{"compound": "gas-phase dissociation TeMe(NiPr2)⁻ (in loosely held pieces) → TeMe + NiPr2⁻", "method": "ωB97M-V//ωB97X-D3(BJ)", "remark": "not checked against measurements", "D(0 K) [eV]": 1.31}
{"compound": "gas-phase dissociation SbCl3(OMe2)⁺ → SbCl3 + Me2O⁺", "method": "ωB97M-V//ωB97X-D3(BJ)", "remark": "not checked against measurements", "D(0 K) [eV]": 0.81}
{"compound": "gas-phase dissociation PtF(acac)⁻ → Pt(acac) + F⁻", "system": "acac: acetylacetonato", "method": "ωB97M-V//ωB97X-D3(BJ)", "remark": "not checked against measurements", "D(0 K) [eV]": 2.96}
{"compound": "gas-phase dissociation GeH3(hmds)⁻ → GeH2(hmds) + H⁻", "system": "hmds: bis(trimethylsilyl)amido", "method": "ωB97M-V//ωB97X-D3(BJ)", "remark": "not checked against measurements; the ion is at best metastable", "D(0 K) [eV]": 2.19}
{"compound": "gas-phase dissociation SiCl2(NMe2)⁺ → SiCl2 + NMe2⁺ (rearranged)", "method": "ωB97M-V//ωB97X-D3(BJ)", "remark": "not checked against measurements", "D(0 K) [eV]": 1.31}
{"compound": "gas-phase dissociation WO2(NMe2)2⁺ → WO2(NMe2) + NMe2⁺ (rearranged)", "method": "ωB97M-V//ωB97X-D3(BJ)", "remark": "not checked against measurements", "D(0 K) [eV]": 1.32}
{"compound": "gas-phase fragmentation of the Mn(NH₂)(CO)₃⁻ anion to Mn(CO)₃⁻ and neutral NH₂", "method": "ωB97M-V//ωB97X-D3(BJ)", "remark": "not checked against measurements; the double hybrid and the other functionals disagree; a ground state's spin is unsure; spin-contaminated", "D(0 K) [eV]": 3.61}
{"compound": "gas-phase dissociation Mg(NH2)(NHtBu)⁻ → Mg(NHtBu) + NH2⁻", "method": "ωB97M-V//ωB97X-D3(BJ)", "remark": "not checked against measurements", "D(0 K) [eV]": 3.15}
{"compound": "the gas-phase dissociation CrO2(NMe2)2⁺ → CrO(NMe2)2⁺ + O", "method": "ωB97M-V//ωB97X-D3(BJ)", "remark": "not checked against measurements; the double hybrid and the other functionals disagree; spin-contaminated", "D(0 K) [eV]": 4.16}
{"compound": "gas-phase dissociation GaMe3(py)⁺ → GaMe2(py)⁺ + CH3", "system": "py: pyridine", "method": "ωB97M-V//ωB97X-D3(BJ)", "remark": "not checked against measurements", "D(0 K) [eV]": 0.38}
{"compound": "gas-phase dissociation AsH(NEt2)2⁻ → As(NEt2)2⁻ + H", "method": "ωB97M-V//ωB97X-D3(BJ)", "remark": "not checked against measurements; the ion is at best metastable", "D(0 K) [eV]": 1.36}
{"compound": "the gas-phase dissociation Hf(CF3)(NMe2)3⁺ (rearranged) → Hf(NMe2)3⁺ + CF3", "method": "ωB97M-V//ωB97X-D3(BJ)", "remark": "not checked against measurements", "D(0 K) [eV]": 3.07}
{"compound": "gas-phase dissociation of loosely bound ZrF₄(PH₃)⁻ into loosely bound ZrF₃(PH₃)⁻ + F", "method": "ωB97M-V//ωB97X-D3(BJ)", "remark": "not checked against measurements", "D(0 K) [eV]": 6.30}
{"compound": "gas-phase SiCl₂ elimination from SiCl₂(NiPr₂)⁺ yielding rearranged NiPr₂⁺", "method": "ωB97M-V//ωB97X-D3(BJ)", "remark": "not checked against measurements", "D(0 K) [eV]": 0.35}
{"compound": "gas-phase dissociation AlCl2(hmds)⁻ → AlCl(hmds) + Cl⁻", "system": "hmds: bis(trimethylsilyl)amido", "method": "ωB97M-V//ωB97X-D3(BJ)", "remark": "not checked against measurements", "D(0 K) [eV]": 2.37}
{"compound": "gas-phase dissociation BCl(NMe2)2⁺ → BCl(NMe2) + NMe2⁺ (rearranged)", "method": "ωB97M-V//ωB97X-D3(BJ)", "remark": "not checked against measurements", "D(0 K) [eV]": 2.62}
{"compound": "the gas-phase dissociation Mg(EtCp)(OH)⁻ → Mg(EtCp)⁻ + OH", "method": "ωB97M-V//ωB97X-D3(BJ)", "remark": "not checked against measurements; the ion is at best metastable", "D(0 K) [eV]": 3.58}
{"compound": "gas-phase dissociation W(CO)4(thf)⁻ → W(CO)3(thf)⁻ + CO", "system": "thf: tetrahydrofuran", "method": "ωB97M-V//ωB97X-D3(BJ)", "remark": "not checked against measurements", "D(0 K) [eV]": 2.01}
{"compound": "gas-phase dissociation Si(NMe2)⁺ → Si + NMe2⁺ (rearranged)", "method": "ωB97M-V//ωB97X-D3(BJ)", "remark": "not checked against measurements", "D(0 K) [eV]": 3.46}
{"compound": "gas-phase dissociation SbH2(NHtBu)⁻ → SbH2 + NHtBu⁻", "method": "ωB97M-V//ωB97X-D3(BJ)", "remark": "not checked against measurements; the ion is at best metastable", "D(0 K) [eV]": 1.27}
{"compound": "gas-phase dissociation Co(CO)(NO)(py)⁺ → Co(CO)(NO) + pyridine⁺", "system": "py: pyridine", "method": "ωB97M-V//ωB97X-D3(BJ)", "remark": "not checked against measurements; spin-contaminated", "D(0 K) [eV]": 4.18}
{"compound": "gas-phase dissociation S(NHMe)(NEtMe)⁻ (in loosely held pieces) → S(NHMe) + NEtMe⁻", "method": "ωB97M-V//ωB97X-D3(BJ)", "remark": "not checked against measurements; the ion is at best metastable", "D(0 K) [eV]": 1.00}
{"compound": "gas-phase dissociation Mg(OH)(hfac)⁻ → Mg(OH)⁻ + hfac", "system": "hfac: hexafluoroacetylacetonato", "method": "ωB97M-V//ωB97X-D3(BJ)", "remark": "not checked against measurements", "D(0 K) [eV]": 6.18}
{"compound": "gas-phase dissociation Fe(CO)3(py)⁺ → Fe(CO)3⁺ + pyridine", "system": "py: pyridine", "method": "ωB97M-V//ωB97X-D3(BJ)", "remark": "not checked against measurements; far from the other functionals; a ground state's spin is unsure", "D(0 K) [eV]": 2.12}
{"compound": "the gas-phase dissociation Mo(CO)5(NMe3)⁻ (in loosely held pieces) → Mo(CO)5⁻ + NMe3", "method": "ωB97M-V//ωB97X-D3(BJ)", "remark": "not checked against measurements", "D(0 K) [eV]": 0.17}
{"compound": "gas-phase dissociation GaCp3⁺ (rearranged) → GaCp2 + Cp⁺", "method": "ωB97M-V//ωB97X-D3(BJ)", "remark": "not checked against measurements", "D(0 K) [eV]": 3.31}
{"compound": "the gas-phase dissociation LaCp2(SiH3)⁻ → LaCp2⁻ + SiH3", "method": "ωB97M-V//ωB97X-D3(BJ)", "remark": "not checked against measurements; a ground state's spin is unsure; spin-contaminated", "D(0 K) [eV]": 2.99}
{"compound": "gas-phase dissociation Pt(vtms)(CO)2⁺ → Pt(vtms)(CO)⁺ + CO", "system": "vtms: vinyltrimethylsilane", "method": "ωB97M-V//ωB97X-D3(BJ)", "remark": "not checked against measurements; far from the other functionals", "D(0 K) [eV]": 1.11}
{"compound": "gas-phase dissociation SbCl3(py)⁺ → SbCl3 + pyridine⁺", "system": "py: pyridine", "method": "ωB97M-V//ωB97X-D3(BJ)", "remark": "not checked against measurements", "D(0 K) [eV]": 0.99}
{"compound": "the gas-phase dissociation CoCp(CO)(CNMe)⁻ → Co(CO)(CNMe) + Cp⁻", "system": "CNMe: methyl isocyanide", "method": "ωB97M-V//ωB97X-D3(BJ)", "remark": "not checked against measurements; the double hybrid and the other functionals disagree; spin-contaminated", "D(0 K) [eV]": 1.57}
{"compound": "gas-phase dissociation SbH2(OSiMe3)⁺ (in loosely held pieces) → SbH2 + OSiMe3⁺ (rearranged)", "method": "ωB97M-V//ωB97X-D3(BJ)", "remark": "not checked against measurements", "D(0 K) [eV]": 1.03}
{"compound": "gas-phase dissociation V(NHMe)4⁻ → V(NHMe)3 + NHMe⁻", "method": "ωB97M-V//ωB97X-D3(BJ)", "remark": "not checked against measurements", "D(0 K) [eV]": 3.27}